## monoclinic PbCd2Se2S (#8)
r2SCAN results
static εr: 11.0

## tetragonal copper(II) sulfate (CuSO4) (#82)
PBEsol results
formation energy from the elements: -1.11 eV atom⁻¹
lab value: CuSO4 (chalcocyanite, Pnma): formation enthalpy -184.36 kcal/mol

## LiSnN (P63mc), on the lattice of LiGeN
HSE06 results
calculated direct gap Eg,dir: 1.676 eV

## rhombohedral platinum trifluoride (PtF3) (#167)
RPA@r2SCAN results
formation energy from the elements: -1.01 eV atom⁻¹